Calculations on SrPtGa3 (I4mm) with r2SCAN meta-GGA yield a width of the energy range where the principal components of Re ε differ in sign of 0.00 eV and an average interband ε₂ between 800 and 2500 nm of 36. With r2SCAN meta-GGA, we obtain for Nb$_{3}$Mo$_{5}$ (Imm2, No. 44) a width of the energy range where the principal components of Re ε differ in sign of 0.00 eV and an average interband ε₂ between 800 and 2500 nm of 44. With r2SCAN meta-GGA, we obtain for TaV$_{2}$Mo$_{8}$ (C2/m, No. 12) a width of the energy range where the principal components of Re ε differ in sign of 0.00 eV and an average interband ε₂ between 800 and 2500 nm of 42. Calculations on Pt$_{7}$Al$_{2}$Sn (I4/mmm, No. 139) with r2SCAN meta-GGA yield a width of the energy range where the principal components of Re ε differ in sign of 0.00 eV and an average interband ε₂ between 800 and 2500 nm of 53. Calculations on SrAg$_{2}$Sn$_{2}$ (I4/mmm, No. 139) with r2SCAN meta-GGA yield a width of the energy range where the principal components of Re ε differ in sign of 0.00 eV and an average interband ε₂ between 800 and 2500 nm of 25. Calculations on Ba$_{2}$Au$_{6}$SiBi (R$\bar{3}$m, No. 166) with r2SCAN meta-GGA yield a width of the energy range where the principal components of Re ε differ in sign of 0.00 eV and an average interband ε₂ between 800 and 2500 nm of 32. With r2SCAN meta-GGA, we obtain for Ca$_{2}$IrZn$_{3}$Ge$_{4}$ (P$\bar{4}$m2, No. 115) a width of the energy range where the principal components of Re ε differ in sign of 0.00 eV and an average interband ε₂ between 800 and 2500 nm of 34. With r2SCAN meta-GGA, we obtain for NdAuSn (P6$_{3}$/mmc, No. 194) a width of the energy range where the principal components of Re ε differ in sign of 0.00 eV and an average interband ε₂ between 800 and 2500 nm of 34. With r2SCAN meta-GGA, we obtain for Mg3PdGa12 (P4/mmm) a width of the energy range where the principal components of Re ε differ in sign of 0.00 eV and an average interband ε₂ between 800 and 2500 nm of 97. With r2SCAN meta-GGA, we obtain for Ca$_{2}$MgZn$_{2}$ (Immm, No. 71) a width of the energy range where the principal components of Re ε differ in sign of 0.00 eV and an average interband ε₂ between 800 and 2500 nm of 39. Calculations on Pt$_{2}$AuZn$_{6}$ (Immm, No. 71) with r2SCAN meta-GGA yield a width of the energy range where the principal components of Re ε differ in sign of 0.00 eV and an average interband ε₂ between 800 and 2500 nm of 28. Calculations on Ca$_{4}$TiTa$_{3}$N$_{8}$ (R$\bar{3}$m, No. 166) with r2SCAN meta-GGA yield a width of the energy range where the principal components of Re ε differ in sign of 0.12 eV and an average interband ε₂ between 800 and 2500 nm of 0.82. With r2SCAN+rVV10, we obtain for CuAu$_{2}$InTe$_{4}$ (I$\bar{4}$2m, No. 121) a width of the energy range where the principal components of Re ε differ in sign of 0.00 eV and an average interband ε₂ between 800 and 2500 nm of 12. With r2SCAN meta-GGA, we obtain for MgHf2Pd3 (P-3m1) a width of the energy range where the principal components of Re ε differ in sign of 0.00 eV and an average interband ε₂ between 800 and 2500 nm of 33. Calculations on CaYRhPd (P4mm, No. 99) with r2SCAN meta-GGA yield a width of the energy range where the principal components of Re ε differ in sign of 0.00 eV and an average interband ε₂ between 800 and 2500 nm of 52. With r2SCAN meta-GGA, we obtain for Ca$_{2}$Pd$_{4}$Ga$_{3}$ (Cmce, No. 64) a width of the energy range where the principal components of Re ε differ in sign of 0.00 eV and an average interband ε₂ between 800 and 2500 nm of 47.